DFT results

Compound; Space group; System; Functional; Remark; Result
Ca2RuO4; Cmce; +1.5% uniaxial strain along [010]; PBEsol; -; net moment 0.17 μB per atom
Ca2TiSnO6; Fm-3m; -; vdW-DF-C09; doubtful; hole mass (harmonic mean over directions) 1.127 m_e
L12 ScIn3; -; -; PET-OMat-S (machine-learned potential); -; "longitudinal speed of sound in a polycrystal 3.358 km/s; transverse speed of sound in a polycrystal 1.605 km/s; elastic Debye temperature 187.6 K"
trigonal AlB5N6; P3m1; -2% uniaxial deformation along [1-100]; GFN1-xTB (tight binding); -; volume 6.7 Å³ per atom